First-principles data

## Hf1 Pt1 Se6 Sn1, isolated sheet
r²SCAN+rVV10 results
EA: 4.83 eV

## Al4 Co1 Ni4 Ti1 (space group Cm, No. 8), (010) facet, slab thickness = 6.1 Å
r²SCAN+rVV10 results
electronic DOS in a window of about ±0.2 eV centered on the Fermi energy: 0.637 states/eV per atom

## R-Nb2O5 (space group C2/m, No. 12), (010) facet, slab thickness = 5.7 Å
HSE03 results
calculated bandgap energy: 3.83 eV
experiment: bulk Nb2O5 (amorphous): band gap = 3.4 eV

## 3R-CuInO2, substitutional Ir impurity at the In site, 1/7 substitution
GGA-PBEsol results
calculated HOMO-LUMO gap: 0.184 eV

## Sn2 Te3 (space group R-3m, No. 166), substitutional Se impurity at the Te site (3-fold site), 1/21 substitution
MS-B86bl results
electronic DOS in a window of about ±0.4 eV centered on the Fermi energy: 0.467 states/eV per atom

## Ba2TaO4 (space group I4/mmm), neutral Ta vacancy, 35-atom cell, from the pure elements
GGA-PBEsol results
defect formation energy: 0.11 eV

## Sn1 Ta1 Ti1 (space group I4/mmm, No. 139), (001) facet, slab thickness = 14.6 Å
HSE results
electronic DOS in a window of about ±0.2 eV centered on the Fermi energy: 0.313 states/eV per atom

## Ba6Zn6Ge3Sn2Si (space group P-62m)
PET-MAD-S 1.6 (machine-learned potential) results
vt (polycrystal): 2.353 km/s
elastic Debye temperature θD: 253.3 K